compound; case; functional; remark; C_Q(¹⁷O) [MHz]
low-density a-InGaZnO4 model with ρ = 5.53 g·cm⁻³; O atom (bonded to 4 Zn at 1.96 to 2.01 Å), sample 6, generated by quenching, no defect introduced; r2SCAN with semicore states; "such values missed their lab check; a learned potential made the glass"; 1.49